DFT results

LaRe4As12 (Im-3) was studied in r²SCAN, where its formation energy equals -0.2 eV per atom.

YRe3B2 (P6/mmm) was studied in r²SCAN, where its volume equals 14 Å³ per atom.

Within GGA-PBE, PtSbSe (P213) is found to have a net magnetic moment of 0.0 μB per atom.

Within r²SCAN, Ba2GdCu3O6 (P4/mmm) is found to have a largest atomic moment of 6.89 μB, a magnetisation of 0.00 T and a lead of parallel spins over the best other order of -126 meV per magnetic atom.

EuIr5P3 (Cmcm) was studied in GGA-PBE, where its largest atomic moment equals 6.66 μB, its magnetisation equals 0.00 T, its size of the spin polarisation at Fermi level equals 0.0 % and its lead of parallel spins over the best other order equals -7 meV per magnetic atom.

Within r²SCAN+U, MnMo2O8 (P-1) is found to have a net magnetic moment of 0.0 μB per atom.

B2 CoAl (Pm-3m) was studied in r²SCAN, where its volume equals 11 Å³ per atom.

Within r²SCAN, Ag7O8(NO3) (Fmm2) is found to have a formation energy of -0.2 eV per atom.